Simulation summary

Within r2SCAN, with faces that a learned potential relaxed and DFT didn't, orthorhombic BiMg2O6P [Cmcm] is found to have a formation energy of a 5 nm nanoparticle from MLIP-relaxed slabs (no DFT relaxation) of -2.397 eV/atom.